| formula | system | method | remark | result |
|---|---|---|---|---|
| hydroxylated α-cristobalite SiO2(101) (single silanols, 4.9 OH/nm²) | reaction O-AlH2(NMe3)* + NH3 → O-AlH(NH2)(NMe3)* + H2 (co-reactant's ligand exchange; following O-H* + AlH3(NMe3) → O-AlH2(NMe3)* + H2; the grafted Al is bonded to one O of the surface), periodic cell with a 1.63 nm² cross section | transition-state theory on HSE06-D3(BJ)//r²SCAN+rVV10 | r2SCAN+rVV10 missed its lab check on barriers; a barrierless path may exist | log_10 k(300 °C) for barrier crossing by the adsorbed reactant (k in s⁻¹) 8.2; log_10 k(400 °C) for barrier crossing by the adsorbed reactant (k in s⁻¹) 8.7 |
| (0001) surface of β-Si3N4 covered with NH2 (6.0 nm⁻²) and NH (6.0 nm⁻²) | reaction N-SiH(NH2)(NMe2)* + NH3 → N-SiH(NH2)2* + HNMe2 (co-reactant's ligand exchange; following N-H* + SiH(NMe2)3 → N-SiH(NMe2)2* + HNMe2 and then N-SiH(NMe2)2* + NH3 → N-SiH(NH2)(NMe2)* + HNMe2; the grafted Si is bonded to one NH of the surface), periodic cell with a 1.50 nm² cross section | transition-state theory on HSE06-D3(BJ)//r²SCAN+rVV10 with a ωB97M-V cluster correction | r2SCAN+rVV10 missed its lab check on barriers | log_10 k(300 °C) for barrier crossing by the adsorbed reactant (k in s⁻¹) -1.8; log_10 k(400 °C) for barrier crossing by the adsorbed reactant (k in s⁻¹) 0.1 |
| Si(111) with hydrogen termination | reaction Si3H8(g) + H* → Si2H5* + SiH4(g) (exchange with a surface group; the molecule's Si atom gives one of its own H atoms to the leaving group, and takes the surface's) at a surface Si atom, periodic cell with a 1.15 nm² cross section | transition-state theory on HSE06-D3(BJ)//r²SCAN+rVV10 | not checked against measurements | log_10 k(800 °C) for barrier crossing by the adsorbed reactant (k in s⁻¹) 4.4; log_10 k(1000 °C) for barrier crossing by the adsorbed reactant (k in s⁻¹) 5.6 |
| Ge(110), with one H on each top Ge atom | etch step (*Ge)(*GeH)GeF2 → the surface without it + GeF2(g) (GeF2 leaving; once the site has reacted with 1 HF), 1.36 nm² cell | transition-state theory on HSE06-D3(BJ)//r²SCAN+rVV10 | r2SCAN+rVV10 missed its lab check on barriers | common logarithm of the barrier-crossing rate coefficient in s⁻¹ at 25 °C -13.7; common logarithm of the barrier-crossing rate coefficient in s⁻¹ at 250 °C -1.7; common logarithm of the barrier-crossing rate coefficient in s⁻¹ at 600 °C 4.6 |